{"compound": "Ni3Au2Zn3", "space_group": "P-4m2", "method": "revTPSS", "density of states within about 0.2 eV of the Fermi level [states/eV per atom]": 0.369}